Calculated properties

Crystal; Space group; System; Method; Remark; Result
AlP; No. 216; Ti_Al at the ISF on the (111) plane, charge state +1; r²SCAN (VASP); -; "titanium Bader net charge at the nearest site to the fault plane 1.6 e; minimum Ti–P separation for the site nearest the fault plane 2.399 angstrom; Ti off-site displacement (site nearest the fault plane) 0.04 angstrom; titanium Bader net charge away from the fault (bulk-like site) 1.6 e; minimum Ti–P distance far from the fault plane 2.396 angstrom; Ti off-site displacement (far from the fault plane) 0.00 angstrom"
an O vacancy near the interface of SiO2 on Si(110); -; 0.2 Å into the amorphous SiO2 from interface 1, at a site bonded to 2 Si, Fermi level at the VBM of Si, against O2 molecules; HISS; "one site in one model; not checked against measurements"; "ΔEf, charge state +1 6.25 eV; ΔEf, charge state 0 4.81 eV"
NiCl⁻ + Br dissociation channel of electron attachment to an isolated NiClBr molecule; -; -; r²SCAN-D4//ωB97X-D3(BJ); "not checked against measurements; a ground state's spin is unsure"; thermochemical reaction threshold ΔE(0 K) 2.12 eV
diamond cubic Si; -; N in an interstitial position, uncharged, spin magnetic moment 1 μB; PBEsol (partly with r²SCAN force constants) + T-matrix and Boltzmann transport; "the same calculation in r2SCAN missed its lab check; leaves out scattering by the defect's spin or reorientation; from a small supercell, whose images affect the defect strongly"; "lattice thermal conductivity κL (300 K, 1e17 defects/cm³) 131 W/m-K; 300 K lattice thermal conductivity at a defect density of 1E18 cm-3 129 W/m-K; κph (T = 300 K, n_def = 1 × 10¹⁹ cm⁻³) 115 W/m-K; lattice thermal conductivity at 300 K for a defect concentration of 1 × 10²⁰ cm⁻³ 74.6 W/m-K; lattice part of the thermal conductivity at 300 K with 1 × 10²¹ defects per cm³ 34.2 W/m-K"
S in place of one Ni atom 1.7 Å below the Ni/Si-terminated NiSi(111) surface; -; axes b < a < c, S relaxes off the site; BEEF-vdW on rescaled rev-vdW-DF2 geometries; "the same calculation in rev-vdW-DF2 missed its lab check on pure metals; a host atom moved far off its site; metastable, as the impurity lies lower away from the site"; "reaction energy for replacing one Ni with S, consuming H₂S(g) and forming H₂(g) and ferromagnetic Ni(s) 1.59 eV; segregation energy relative to the equivalent site 4.0 Å below the surface (negative if this site is favored) -1.50 eV"
isolated H⁰–Ne⁰ atom pair; -; lowest-lying state found, central collision (b = 0), energy in the centre-of-mass frame; scalar-relativistic MP2; not checked against measurements; apsis of the collision at 1000 eV 0.0887 angstrom
*CH₂CH → *CH₂C + *H on the Co/Si-terminated CoSi₂(110) facet; -; -; RPBE//rev-vdW-DF2; not checked against measurements; surface reaction energy ΔE, each adsorbate in its own cell 0.76 eV
C_i near the SiO₂/4H-SiC interface, polar (0001) and (000-1) faces; -; 1.0 Å into the amorphous SiO2 from interface 1, the Si face, (0001), of 4H-SiC against SiO2, bonded to 1 H + 1 O + 1 Si at charge +2, bonded to 1 O + 3 Si at charge -2; HSE06; "one site in one model; one charge is only metastable; includes a wider rearrangement of the stack; the defect moves or rebonds away from this site; this method missed its lab check; includes rebonding"; "E_opt(-1 → 0) above EV of 4H-SiC 1.13 eV; relaxation energy after the vertical transition from charge -1 to 0 3.12 eV; ΔQ between the relaxed geometries of charge states 0 and -1 18.7 amu^½ Å"
amorphous indium gallium zinc oxide with an atomic ratio of In:Ga:Zn = 1:1:2; -; O atom (bonded to 1 Ga and 2 Zn at 1.84 to 1.95 Å), defect-free, melt-quenched sample 2; LAK on r²SCAN geometries; "such values missed their lab check; a learned potential made the glass"; ¹⁷O QCC (C_Q) 3.38 MHz
4H-SiC(0001), with one OH on each top Si atom; -; "Hf atom (in Cl3Hf; bonded to 3 Cl, and to 3 O of the surface) of the adsorbed product of the step O-H* + HfCl4 → O-HfCl3* + HCl, coverage 1.02 per nm²"; HSE06 ΔSCF on r²SCAN+rVV10 geometries; "not checked against measurements; an idealized termination; the product may have lower forms; less sure for a transition metal in a compound"; Hf 4f7/2 BE shift from Hf with 4 bonded Cl neighbors in HfCl₄ vapor -2.47 eV
gas-phase dissociative electron attachment e⁻ + SiF(OEt) → SiF + OEt⁻; -; -; B2GP-PLYP-D3(BJ)//ωB97X-D3(BJ); not checked against measurements; thermochemical reaction threshold ΔE(0 K) 3.35 eV
Hf-substituted rutile TiO₂ (1 Hf_Ti per 8-f.u. cell); -; (101) epi layer, fully strained to MoO₂, sp. gr. P1; r²SCAN+rVV10; "not checked against measurements; for one orientation of the dopants"; "effective coordination number of Hf 6; maximum Hf displacement from the ideal position 0.02 angstrom; maximum O displacement from the ideal position 0.14 angstrom"
HfSiO4; I41/amd; interstitial Ru; DD-RSH-CAM; -; "closest ruthenium–oxygen distance, charge state -2 2.04 angstrom; closest ruthenium–oxygen distance, charge state -4 2.12 angstrom"
beta-Si₃N₄; -; Se atom occupying a N lattice site, N site surrounded by 3 Si atoms averaging 1.74 Å away, m_tot(q = -2) = 1 μB, m_tot(q = -3) = 0 μB; DD-r²SCAN; "it has rearranged away from the named sites; one charge is never the lowest (negative U)"; "(2-/3-) thermodynamic transition level above the valence band edge 5.15 eV; (2-/3-) thermodynamic transition level below the conduction band edge 1.80 eV"
the first intermediate in the aqueous cleavage of the Si-O bond of SiF2-O in the ring SiF2O(SiH2O)3 (a cluster model of SiO2) by F⁻; -; "3 further explicit waters, etchant at 1 mol/L, associative path; at this point: adduct"; ωB97M-V/SMD//B3LYP-D4; -; "WBI(Si–O_leaving) 0.66; intrinsic atomic orbital partial charge on the central silicon atom 1.99 e; IAO atomic charge on the departing O atom -1.01 e"
product complex of the gas-phase ligand exchange Ni(CH2CHCH2)Cp + SiH3N(CH3)2 → Ni(N(CH3)2)Cp + SiH3CH2CHCH2; -; total electron spin 0; ωB97X-D3(BJ); -; "distance between the Si and C atoms that become bonded in the reaction 1.90 angstrom; Mayer bond order of the Si–C bond formed in the reaction 1.00"
adsorbate-free monoclinic HfO₂(001) surface; -; ordered monolayer of the thiol C10H5F17S (R-SH → RS* + H*, R = 1H,1H,2H,2H-perfluorodecyl, H* on a surface anion); r²SCAN+rVV10 on rev-vdW-DF2 geometries; "not checked against measurements; a small difference, which magnifies errors"; "differential reaction energy per molecule from 1.90 to 2.53 molecules/nm² (negative = favorable) -2.3 eV; differential reaction energy per molecule from 2.53 to 3.79 molecules/nm² (negative = favorable) -2.5 eV"
W(110) with 8.0×10¹⁴ cm⁻² F adsorbed on the terrace; -; etch step *WF5 + *F → WF6(g) (the W is an adatom, and takes F from the terrace), lateral cell area of 1.13 nm²; RPBE//r²SCAN+rVV10; "not checked against measurements; a higher saddle may lie on the way"; "forward activation energy 1.67 eV; backward barrier from the adsorbed product state 0.16 eV; highest overall barrier between any state and a later state, with the desorption step counted 1.67 eV"
the reaction CH3C(CH3)NCCH3* → CH3C(CH2)NCCH3* + H* on Al-terminated θ-CuAl2(001); -; -; rev-vdW-DF2; not checked against measurements; surface reaction energy ΔE, each adsorbate in its own cell 0.13 eV
unsupported 8-cation-layer (101) slab cleaved from ferroelectric o-ZrO₂ (Pca21); -; polar axis c, positive face has 1 O swapped out for N and negative face gains an equal number of H⁺ per 37 Å² cell; r²SCAN+rVV10; "the same calculation in HSE06 missed its lab check; sensitive to the arrangement of H; the k-mesh can miss a band edge"; "bulk-referenced IP on the positive side of the polarization 6.47 eV; bulk-referenced ionization potential of the negatively polarized surface 6.03 eV"
GaAs; No. 216; Fe_Ga at the (111) CTB, rotational twin, charge state 0; r²SCAN (VASP); not checked against measurements; "E_seg at the site nearest the fault plane, negative for binding -0.026 eV; change in the fault energy per 1% of sites (of the Ga sites, estimated for a dilute random solution) -0.4 mJ/m²"
Al2O3; R-3c; corundum-type structure, in tension along [10-10], other stresses relaxed; r²SCAN; not checked against measurements; ε_eng at peak tensile stress 10.8 %
CuHfSi; No. 62; r2SCAN-relaxed structure, b < a < c; HSE06 + Boltzmann transport with a constant mean free path; not checked against measurements; "orbital magnetoresistance with the field perpendicular to the current (three-axis average, field × mean free path = 100 T nm) 1.5 %; orbital magnetoresistance with the field perpendicular to the current (three-axis average, field × mean free path = 1000 T nm) 46 %; orbital contribution to the longitudinal magnetoresistance at Bλ = 100 T nm, averaged over x, y and z 0.98 %; orbital contribution to the longitudinal magnetoresistance at Bλ = 1000 T nm, averaged over x, y and z 27 %"
the reaction MoF6* → MoF5* + F* on Mo(110) precovered with 5.3 NH per nm²; -; 1.12 nm² cell; rev-vdW-DF2; "this method missed its lab check on clean surfaces' barriers; the layer rearranges into a higher form than its reference, and a lower one may exist; DFT didn't follow the whole path; the saddle is mainly another motion than the bond's breaking"; activation energy from the adsorbed reactant 0.03 eV
hydrogen interstitial (H_i) in low-density amorphous InGaZnO₄, density 5.53 g/cc; -; independent structural model 1 with 168 atoms; r²SCAN + transition-state theory; "a learned potential made the glass; the activation energy is too high, to judge by measurements"; "log10 of the effective defect diffusivity in cm²/s at 100 °C, Fermi level at the conduction band minimum, including trapping at charge -1 -16.5; log10 of the effective defect diffusivity in cm²/s at 200 °C, Fermi level at the conduction band minimum, including trapping at charge -1 -13.3; log10 of the effective defect diffusivity in cm²/s at 300 °C, Fermi level at the conduction band minimum, including trapping at charge -1 -11.2; log10 of the effective defect diffusivity in cm²/s at 400 °C, Fermi level at the conduction band minimum, including trapping at charge -1 -9.8"
amorphous SiO₂ with 4.1 OH/nm²; -; "reaction Ru(tmm)(CO)3 → Ru(tmm)(CO)2* + CO (Ru(tmm)(CO)3 = tricarbonyl(trimethylenemethane)ruthenium) at a full inhibitor layer of tris(dimethylamino)(methyl)silane (bound by SiMe(NMe2)3 + H* → SiC5H15N2* + C2H7N; 1.4 per nm²), less one molecule per cell,, lateral cell area: 1.45 nm²"; HSE06-D3(BJ)//r²SCAN+rVV10; "not checked against measurements; one patch of a glass that a learned potential made; the slab has a lower form"; "ΔE, separated reactants → adsorbed products 0.76 eV; reaction energy including product desorption, relative to the separated reactants 0.93 eV"
O vacancy decorated with 2 F atoms near the amorphous SiO₂/amorphous InGaZnO₄ interface; -; at a depth of 0.8 Å in amorphous InGaZnO₄ from interface 1; HSE06; "one site in one model; a lower structure may be missing; not checked against measurements"; "E_bind (>0 if bound) with respect to 2 separate F_i at 3.8 Å inside a-SiO₂, EF at the a-InGaZnO₄ mid-gap 3.60 eV; binding energy, positive = bound, referenced to 2 separate F interstitial atoms 3.8 Å into the amorphous SiO₂, at EF = EC(a-InGaZnO₄) 3.60 eV"
Re; P63/mmc; I1 stacking fault on (0001), under 3% compressive strain along the plane's normal, counting the work against that constant stress; LDA on r²SCAN geometries; not checked against measurements; fault energy per unit area 65.6 mJ/m²
O-deficient, La-doped monoclinic HfO₂ (P21/c), 6.25% of cation sites holding La and 1.56% of O sites empty for charge neutrality; -; polar-phase (001) in-plane lattice, ε∥ = -1%, this phase in its lowest-energy epitaxial orientation, single quasirandom Hf₃₀La₂O₆₃ supercell; r²SCAN+rVV10; -; "density (ρ) 10.090 g/cm3; effective frequency of the polar lattice vibrations 341 cm⁻¹"
a free-standing (100) film of 6 cation layers cut from rock salt (Fm-3m) MgO; -; bare; one-shot HSE06 on r²SCAN+rVV10 orbitals and geometries; "not checked against measurements; the k-mesh can miss a band edge"; "E_vac − E_VBM averaged over both surfaces 6.25 eV; EA (average of both surfaces) 1.17 eV; theoretical band-gap energy (counting any surface states) 5.08 eV"
gas-phase reaction SiMe4 + HF → SiMe3F + CH4; -; -; r²SCAN-D4//PBE0-D3(BJ); -; reaction enthalpy at 298 K -157.8 kJ/mol
β-Ga₂O₃; -; Te atom occupying an O lattice site, most stable configuration of each charge state; HSE06; not checked against measurements; "ε(+2/0) − E_VBM at ΔV/V = -1.5% (hydrostatic) 2.241 eV; ε(+2/0) − E_VBM at ΔV/V = +1.5% (hydrostatic) 2.156 eV; ε(+2/0) − E_VBM at +2% biaxial (001) strain 2.022 eV; Fermi level above EV at which the stable charge state changes between +2 and 0, at -1% strain under uniaxial stress along [100] 2.215 eV; Fermi level above EV at which the stable charge state changes between +2 and 0, at +1% strain under uniaxial stress along [100] 2.172 eV"